Computed values

AlSb (No. 216), perfect dislocation of 60° character, Burgers vector 1/2⟨110⟩, line along ⟨110⟩, glide plane (111), core structure: glide set, with a 5/7 ring and a single period, dipole array with cores 21 Å apart / r2SCAN meta-GGA (remark: not checked against measurements) / d_min(Al-Sb) at the Al core: 2.61 Å / length of the most extended aluminum–antimony bond at the aluminum core: 2.85 Å / d(Al-Al) at the Al core: 2.54 Å